When tetragonal Na2 Nb1 O6 Sb1 (space group P4/mmm) is calculated with SCAN (remark: doubtful: it includes the strain energy of another functional's geometry), the ΔHf is -2.26 eV per atom.
We ran DFT (PBEsol) on tetragonal intermetallic Co₂FeIn (space group P4/mmm) and found that its ΔHf is 0.04 eV per atom.
We ran r²SCAN+D3(BJ) on orthorhombic lanthanum yttrium aluminum oxide LaYAl₂O₆ (space group Imm2) (remark: doubtful: it includes the strain energy of another functional's geometry) and found that its ΔHf is -3.66 eV per atom.
When trigonal Hg6 S1 Se4 Te1 (space group P3m1) is calculated with MACE-MPA-0 (machine-learned potential), the ΔHf is -0.18 eV per atom.